| formula | case | functional | remark | result |
|---|---|---|---|---|
| interstitial H near the interface of SiO2 on the polar faces of GaN | 1.6 Å into the amorphous SiO2 from interface 1, the Ga face, (0001), of GaN against SiO2, bonded to 1 O at charge +1, bonded to 1 Ga at charge -1 | HSE06 | one site in one model; a metastable level; the H stays a proton, with its electrons on the stack's own atoms; this method missed its lab check | E(+1/0) − E<sub>V</sub>, with E<sub>V</sub> of GaN 3.04 eV; trap level (+1/0) below E<sub>C</sub> of GaN 0.17 eV; (+1/0) charge transition level above the a-SiO<sub>2</sub> VBM 4.09 eV; trap depth below the conduction band of amorphous SiO<sub>2</sub>, +1/0 transition 3.38 eV; E(0/-1) − E<sub>V</sub>, with E<sub>V</sub> of GaN 1.91 eV; trap level (0/-1) below E<sub>C</sub> of GaN 1.30 eV |
| unsaturated bond on a Si atom bonded to three N atoms, close to the interface of Si<sub>3</sub>N<sub>4</sub> on GaN(1-100) | d<sub>int</sub> = 4.5 Å (in a-Si<sub>3</sub>N<sub>4</sub>, from interface #1) | HSE06 | one site in one model; one charge is only metastable; this method missed its lab check | E(+1/0) − E<sub>V</sub>, with E<sub>V</sub> of GaN 3.24 eV; E(+1/-1) − E<sub>V</sub>, with E<sub>V</sub> of GaN 3.22 eV |
| oxygen vacancy near the HfO<sub>2</sub>/GaN(0001) interface | HfO<sub>2</sub>/GaN interface #2 (N-polar, (000-1)), 1.9 Å on the amorphous HfO<sub>2</sub> side, bonded to 2 Hf | HSE06 | one site in one model; one charge is only metastable; a nearby site is lower; a lower state of another sort isn't counted; includes a wider rearrangement of the stack; not converged with the cell's size; a lower structure may be missing; this method missed its lab check | E(+2/-1) − E<sub>V</sub>, with E<sub>V</sub> of GaN 3.56 eV; trap level (+2/-1) below E<sub>C</sub> of GaN -0.35 eV; (+2/-1) charge transition level above the a-HfO<sub>2</sub> VBM 4.34 eV; trap depth below the conduction band of amorphous HfO<sub>2</sub>, +2/-1 transition 1.22 eV |
| O substituting for N near the interface of Al<sub>2</sub>O<sub>3</sub> on GaN(0001) | Ga-face GaN(0001)/Al<sub>2</sub>O<sub>3</sub>, interface no. 1, 0.9 Å on the GaN side | TASK | one site in one model; one charge is only metastable; the same calculation in HSE06 missed its lab check | E(+1/0) − E<sub>V</sub>, with E<sub>V</sub> of GaN 3.60 eV |